DFT results

When orthorhombic AgS3I [#53] is calculated with r²SCAN+rVV10, the E_form is -0.08 eV/atom.

When bcc zirconium (ISPIN = 1) is calculated with DFT (r2SCAN), the E_form is 0.13 eV/atom.

When triclinic Na3NCl6 [#2] is calculated with DFT (r2SCAN), the E_form is -1.26 eV/atom.

When orthorhombic K2SiO3 (potassium metasilicate) [#36] is calculated with DFT (PBE), the E_form is -2.31 eV/atom. When K2SiO3 (phase not stated) is measured, the formation enthalpy is -365.9 kcal/mol, or -2.644 eV/atom (298 K).